LaF3(0001), ligand transfer F* + B(OCH3)3 → OCH3* + BF(OCH3)2, which hands OCH3 to a top La atom (originally bonded to 9 F), 1.33 nm² cell by r2SCAN+rVV10 (remark: the saddle covers only a later part of the step) => interatomic O-La distance in the activated complex (bond made by the reaction) 2.59 Å, interatomic B-F distance in the activated complex (bond made by the reaction) 1.35 Å, r(B-O) at the TS, bond broken 2.45 Å, r‡(F-La), shorter of two cleaved bonds 2.87 Å, F-La distance at the transition state, a bond that the reaction breaks, longer of two 3.65 Å, lower-bound estimate of the imaginary harmonic frequency at the transition state 52 cm-1